Calculated properties

Formula  System  Functional  Remark  Result
indium gallium oxide (amorphous, 2 In per 1 Ga)  12 non-hydroxyl O atoms (those within 4 Å of the defect) at interstitial H (charge +1; as a hydroxyl; nearest metals Ga at 2.5 Å, In at 2.7 Å, In at 2.8 Å, Ga at 3.1 Å and In at 3.1 Å)  r²SCAN  not checked against measurements; a learned potential made the glass; includes a lasting rearrangement of the glass; without the cell's charged background, about 0.2 eV higher per unit of positive charge  mean initial-state O 1s binding-energy shift (relative to the same atoms without the defect) 0.02 eV
pre-reactive complex for gas-phase ligand exchange between WH3Br2 and AlH3 to form WH4Br and AlH2Br  multiplicity: doublet  ωB97X-D3(BJ)  -  Al-Br distance (bond that the reaction forms) 4.49 Å; Al-Br Mayer bond order (bond that the reaction forms) 0.00